Simulation summary

r2SCAN run on CuAu-I ordered GaInAs2 (P-4m2), zinc substituting for gallium adjacent to tin substituting for indium, In and Ga in alternate (001) planes (the real alloy is mostly random), charge 0, atom: As with 1 Ga at 2.48 Å, 1 Zn at 2.51 Å, 1 Sn at 2.60 Å and 1 In at 2.63 Å, 2.5 Å from the defect finished: As Bader charge q (ground state) = -0.67 e, shift in the QTAIM atomic charge of As from its value in the defect-free crystal = 0.02 e